First-principles data

compound & symmetry & case & observed & theory & remark & result \\
\hline
GeSi2 & P21/m & - & - & DFT (PBEsol) & - & calculated maximum gap around the Fermi energy 0.374 eV; calculated electronic gap between occupied and empty levels 0.374 eV \\
Mg4SnSiO8 & C2/m & neutral Si-on-Mg antisite (4-fold site), 28-atom cell, from the pure elements & - & MACE-MPA-0+D3(BJ) (machine-learned potential) & - & energy of formation 4.38 eV \\
Co₄Ni₄CuRu₅ & Pm & - & - & SevenNet-0 (machine-learned potential) & - & bulk modulus B 209 GPa \\
BiSbSe₃ & Pmn2₁ & Pb-for-Bi substitution (5-fold site), 1 of 8 replaced & - & r2SCAN+rVV10 & - & calculated maximum gap around the Fermi energy 0.918 eV; calculated electronic gap between occupied and empty levels 0.000 eV \\
Hf5C4N & C2/m & (110) surface, 12.3 Å film & - & WC & doubtful: it includes the strain energy of another functional's geometry & surface formation energy 3.74 J/m2 \\
6H-PbI₂ & - & - & PbI2 (CdI2 type, P-3m1): formation enthalpy -41.85 kcal/mol (298 K) & r2SCAN+D3(BJ) & - & ΔHf -1.00 eV per atom \\
Hf₂AsP (101̄0) surface & R3̄m & 4.3 Å thin film & - & hybrid DFT (HSE06) & - & calculated band gap Eg 0.00 eV \\
Pd2Au3In & Fddd & neutral In vacancy, 36-atom cell & - & DFT (r2SCAN) & - & average outward breathing displacement of the defect's nearest neighbours -0.041 Å; maximum host-atom displacement 0.110 Å \\
ZrTaMo₂S₈ & P6̄m2 & neutral Mo monovacancy, 36 atoms per supercell, pure elements as reference & - & rMS-RPBEl & doubtful: it includes the strain energy of another functional's geometry & energy of formation 5.68 eV \\
hexagonal diamond (C) & - & - & C (diamond, Fd-3m): hole mass 1.1 m_e (300 K) & DFT (LDA) & - & hole effective mass (harmonic mean over directions) 0.460 m_e \\
CoSb₂O₆ (101̄0) surface & P3̄1m & 9.0 Å thin film & - & DFT (r2SCAN) & not the ground state & maximum spin magnetic moment on a single atom 2.736 Bohr magnetons \\
Zr3C2O & C2/m & (010) surface, 14.7 Å film & - & DFT (r2SCAN) & - & surface formation energy 2.36 J/m2 \\